Crystal, Space group, System, Functional, Remark, Result
KBr3(110) slab, P-1, 10.9 Å thick, optB86b-vdW, -, ionization potential 6.6 eV
CdCu2SiSe3Te(010) slab, Cm, 8.2 Å thick, HSE, -, theoretical direct band gap 2.281 eV
ZnCo2Si(110) slab, P4/mmm, 3.8 Å thick, r²SCAN, -, γ_surf 2.2 J/m²
GaInYN3, P21, -, r²SCAN, doubtful, harmonic average of the effective mass of holes over crystal directions 1.702 mₑ